Simulation summary

We ran DFT-LDA on tetragonal CuF (copper(I) fluoride) in No. 139 and found that its net magnetization is 0.00 μB per atom.